| crystal | space group | theory | formation energy from the elements [eV atom⁻¹] |
|---|---|---|---|
| tetragonal InMnPt2 | No. 139 | r²SCAN | -0.6 |
| Hf3S5 | C2/m | r²SCAN+rVV10 | -1.8 |